Computed values

[PET-OMAD-S (machine-learned potential)] Au4CuSn (C2/m, #12) (remark: doubtful: the cell and its end members may not have kept one structure): energy relative to the composition-weighted average of Cu5Sn and Au5Sn in their C2/m forms = -19.92 meV/atom
[DFT (PBEsol)] BrCaClH4O2 (Cm, #8) (remark: without LO-TO splitting): highest phonon wavenumber at q = 0 (without LO–TO splitting) = 3433 cm^-1
[DFT (r2SCAN)] Mg2Pd2Sc (C2/m, #12), uniaxial strain ε = +1.6% along [001] (remark: without LO-TO splitting): highest phonon wavenumber at q = 0 (without LO–TO splitting) = 282 cm^-1
[HISS+SOC] InSc2Te2Y (P4mm, #99), under biaxial strain of +1.6% in the (001) plane: calculated bandgap energy = 0.00 eV
[DFT (PBEsol)] AtBr3Cl3Fr3I2 (Cm, #8): ΔHf = -1.19 eV per atom
[hybrid DFT (HSE06)] AlAs3In3P (Pmm2, #25), 2 GPa (remark: without LO-TO splitting): highest phonon wavenumber at q = 0 (without LO–TO splitting) = 398 cm^-1
[hybrid DFT (HSE06)] Au2Ga2S3Se (Cm, #8): calculated bandgap energy = 2.49 eV
[DFT (PBEsol)] Ga2TeSe (R-3m) (remark: doubtful: the differences between the cells may be largely numerical noise or rounding): isotropically averaged Drude plasma energy = 7.439 eV, mean ρ0 × λ over crystal directions = 10.04 10⁻¹⁶ Ω m²
[hybrid DFT (HSE06)] ordered Sn0.25Si0.25Ge0.5 (Pm, #6), uniaxial strain ε = +2% along [010]: volume = 25.3 A^3/atom
[hybrid DFT (HSE06)] RbCsZn2As2 (P-3m1): calculated bandgap energy = 0.98 eV
[DFT (r2SCAN)] Al2ScSi (I-4m2, #119): basal-plane resistivity due to electron-phonon scattering at 300 K = 13.85 μΩ cm, e-ph resistivity at 300 K (I ∥ c) = 14.09 μΩ cm, λep = 0.339, 300 K electron mean free path = 10.62 nm
[DFT (r2SCAN)] GaIn2P2Sb (I-4m2, #119): cell length a = 4.212 angstrom, unit cell dimension c = 17.98 angstrom, volumetric mass density = 5.029 g/cm^3, mean nearest-neighbour distance = 2.539 angstrom, min. Sb–1NN distance = 2.759 angstrom, longest Sb–X distance (X = first-shell neighbor) = 2.759 angstrom